Simulation summary

r2SCAN gives interstitial hydrogen close to the interface of m-ZrO2(001) with amorphous SiO2 (0.1 Å into the amorphous SiO2 from interface 1, bonded to 1 O at charge +1, bonded to 1 Si + 1 Zr at charge -1) (remark: one site in one model; a metastable level in HSE06; the H stays a proton, with its electrons on the stack's own atoms; a charge may be bound only by the small cell; the same calculation in HSE06 missed its lab check) an ε(0/-1) − E_VBM (monoclinic ZrO2) of 2.90 eV.